First-principles data

Crystal; Symmetry; Case; Functional; Remark; Result
PdAuO2; P6_3/mmc, no. 194; neutral gold antisite on the palladium site, calculated in a cell of 32 atoms; PBEsol; -; average DOS within approximately ±0.4 eV of the Fermi level 0.583 states/eV per atom
Fe6Ga4Si3Ge5; Amm2; -; PBEsol; -; "average DOS within approximately ±0.4 eV of the Fermi level 0.431 states/eV per atom; mixing energy relative to Fe3Ga2Si4 and Fe3Ga2Ge4 in the Cmcm structure 7.195 meV per atom"
SrCaRh2Ge2; P4mm, no. 99; cadmium incorporated on the calcium sublattice, substitution level 1/4; PBEsol; -; average DOS within approximately ±0.4 eV of the Fermi level 0.518 states/eV per atom
La2ZnGe; Fm-3m; neutral Zn-on-La antisite, 32-atom cell; r²SCAN+D3(BJ); doubtful: the average over energy may be far from the value at the Fermi level itself, and can even change the other way; average DOS within approximately ±0.4 eV of the Fermi level 0.646 states/eV per atom